Computed values

the gas-phase ligand exchange Co(CH2CHCH2)(CO)3 + SiH2I2 → CoI(CO)3 + SiH2ICH2CHCH2 | ωB97X-D3(BJ) | Co-I distance (new bond in the first product): 2.45 Å | Co-I Mayer bond order (new bond in the first product): 1.01 | Hirshfeld charge on the Co in the first product: 0.02 e | Si-C distance (new bond in the second product): 1.87 Å | Si-C Mayer bond order (new bond in the second product): 1.06 | Hirshfeld charge on the Si in the second product: 0.29 e